Simulation summary

With HSE06 on r²SCAN geometries, we obtain for 1/3[1-100](0001) slip in hexagonal carborundum in P6₃mc, no. 186 (6H polytype, glide set, 3% out-of-plane tensile strain, generalized stacking fault enthalpy at that constant normal stress) (remark: not checked against measurements) a unstable stacking fault energy (relaxed only along the normal) of 3002 mJ/m² and a fault energy after the whole slip (relaxed only along the normal) of 1.9 mJ/m².